DFT results

According to r²SCAN, monoclinic SnIr2La2 (C2/c) has a heat of formation of -0.87 eV atom⁻¹.
According to r²SCAN, Nb2Te2S (P21/m) has a heat of formation of -0.78 eV atom⁻¹.
At the r²SCAN level, cubic Ga16Ir7Sc6 (Fm-3m) shows a heat of formation of -0.70 eV atom⁻¹.
At the HSE level, rhombohedral WNa3O3F3 (R3) shows a heat of formation of -2.56 eV atom⁻¹.
According to HSE, orthorhombic Hf2ZnO5 (Cmcm) has a heat of formation of -3.05 eV atom⁻¹.
At the r2SCAN+U+rVV10 level, tetragonal CoBa2Ge2O7 (P-421m) shows a heat of formation of -2.37 eV atom⁻¹.
At the r2SCAN+U level, triclinic SrZnVP2O8 (P-1) shows a heat of formation of -2.65 eV atom⁻¹.
According to r²SCAN, Mg2HgZn2Se5 (I-4m2) has a heat of formation of -0.96 eV atom⁻¹.
According to r²SCAN, Lu3Pt2Ga9 (Immm) has a heat of formation of -0.69 eV atom⁻¹.
At the r²SCAN level, B20 RuGe (P213) shows a heat of formation of -0.26 eV atom⁻¹.
According to r2SCAN+U, tetragonal NiMg3O4 (I4/mmm) has a heat of formation of -2.61 eV atom⁻¹.
According to GGA-PBEsol, orthorhombic Pt3Rh13 (Amm2) has a heat of formation of -0.01 eV atom⁻¹.
According to optB86b-vdW, orthorhombic Ga3Ba4Si (Pmm2) has a heat of formation of -0.43 eV atom⁻¹.
At the r²SCAN level, trigonal GaLaTeO6 (P312) shows a heat of formation of -2.24 eV atom⁻¹.
According to r2SCAN+rVV10, TlLuS2 (R-3m) has a heat of formation of -1.69 eV atom⁻¹.
According to r²SCAN, ScInS3 (I41/amd) has a heat of formation of -1.45 eV atom⁻¹.
At the r²SCAN level, rhombohedral Na8Si7O18 (R-3c) shows a heat of formation of -2.67 eV atom⁻¹.
At the r²SCAN level, hexagonal thallium antimonide (P63mc) shows a heat of formation of 0.10 eV atom⁻¹.
At the r2SCAN+rVV10 level, wurtzite-stannite MgCu2SiS4 shows a heat of formation of -0.85 eV atom⁻¹.
At the r²SCAN level, orthorhombic AlCoSc (Amm2) shows a heat of formation of -0.44 eV atom⁻¹.
According to r²SCAN, MgNi2Sn2 (P-3m1) has a heat of formation of -0.24 eV atom⁻¹.
At the r2SCAN+rVV10 level, orthorhombic ZrSr2Se4 (Pbam) shows a heat of formation of -2.00 eV atom⁻¹.
At the r²SCAN level, monoclinic Sr5Ge2N6 (C2/c) shows a heat of formation of -0.80 eV atom⁻¹.
When PaCl5 (C2/c) is measured, the formation enthalpy is -1145 kJ/mol, or -1.9779 eV/atom (single crystal, 298 K). At the rev-vdW-DF2 level, monoclinic protactinium pentachloride (C2/c) shows a heat of formation of -2.00 eV atom⁻¹.